First-principles data

Formula  Case  Functional  Remark  net spin magnetisation per cell [μ_B]  Largest local spin magnetic moment μ_spin [μ_B]
zinc-blende ZnTe  germanium atom occupying a tellurium lattice site (Ge_Te), substituted fraction x = 1/16  LDA  doubtful  0.000  0.000